crystal  method  remark  segregation energy referenced to the identical defect in bulk TiN (negative values favor segregation) [eV]
diffusion of the pair of substitutional Al and a vacancy on Ti sites along the Σ13 (510)[001] symmetric tilt grain boundary in rock-salt TiN  RPBE  not checked against measurements  -0.57